Simulation summary

a Si vacancy near the interface of SiO2 on Si(110) (1.0 Å into the Si from interface 1, at a site bonded to 1 O + 3 Si) was studied in HSE06 (remark: one site in one model; shallow levels aren't counted; includes a wider rearrangement of the stack), where its thermodynamically stable charge state with the Fermi level at the Si valence band maximum equals 1 e and its thermodynamically stable charge state for EF at the Si CBM equals -1 e.